Calculated properties

Calculations on the reaction [CH3O3S]* + Mo(CO)6 → [CH3O3S]Mo(CO)5* + CO at a full inhibitor layer of methanesulfonic acid (bound by MeSO3H + OH* → CH3SO3* + H2O; 3.4 per nm²), less one molecule per cell, on amorphous SiO2 with 4.1×10¹⁴ OH/cm² (surface cell area 1.45 nm², p = 10 Pa) with transition-state theory on optB88-vdW//r²SCAN+rVV10 (remark: not checked against measurements; one patch of a glass that a learned potential made; the slab has a lower form; with estimated vibrations) yield a log10 of the net rate per site in s⁻¹, ignoring competing reactions (150 °C) of -6.6, a log10 of the net rate per site in s⁻¹, ignoring competing reactions (250 °C) of -5.1 and a log10 of the net rate per site in s⁻¹, ignoring competing reactions (350 °C) of -4.1.